Simulation summary

Q: What does r2SCAN+rVV10 give for HfCl4 adsorbed on Si(111), with one H on each top Si atom (coverage 0.87 per nm², intact)?
A: The shortest Hf_ads–H_surf bond distance is 2.59 angstrom and the largest change in Hf-Cl bond length on adsorption is 0.010 angstrom.